compound & space group & case & method & remark & substitutional energy [eV] \\
\hline
CdZnSe2 & P3m1 & I substituting for Se (next to 3 Cd and 1 Zn), 1 in 18 & PBE+D3(BJ) & doubtful: it includes the strain energy of another functional's geometry & 1.03 \\
1T-TiS2 & P-3m1 & Ta substituting for Ti, 1 in 9 & rev-vdW-DF2 & - & 0.63 \\
Y3Sc4N7 & R3m & Zr substituting for Y (site 3 of 3), 1 in 9 & r2SCAN+D3(BJ) & - & -0.74 \\
zinc gallium sulfide (ZnGa2S4) & - & Cu at the Zn position in a sheet, substitution level 1/4 & MACE-MPA-0 (machine-learned potential) & - & 1.11 \\